Simulation summary

rev-vdW-DF2 gives the reaction RuH2(PF3)* → RuH(PF3)* + H* on Ru(0001) (remark: this method puts whole depositions too far uphill; a bond is so stretched that an adsorbate may be little more than its pieces; a ligand is bound by another atom than usual) an energy of reaction with all species adsorbed separately of -0.56 eV. r²SCAN+rVV10//rev-vdW-DF2 predicts that the reaction MoO(acac)2(OH)* + H* → MoO(acac)2* + H2O* on Mo(321) (acac: acetylacetonate) (remark: this method puts whole depositions too far uphill) has an energy of reaction with all species adsorbed separately of 0.85 eV. HSE06-D3(BJ)//r²SCAN+rVV10 predicts that the etch step (*O)3Hf(OH) + HF(g) + H2O(g) → (*O)3HfF + H2O(g) + H2O(g) (HF replacing OH, with H2O as the proton's relay; Hf in place of the reacting Si atom) on OH-terminated SiO2(101) (α-cristobalite, single silanols, 4.9 OH nm⁻²) (A_cell = 1.63 nm²) (remark: not checked against measurements) has a reaction energy from separated reactants to separated products of -0.48 eV, a ΔE (separated reactants → adsorbed products) of -1.54 eV and an energy cost of releasing both volatile products from the surface into the gas phase of 1.06 eV.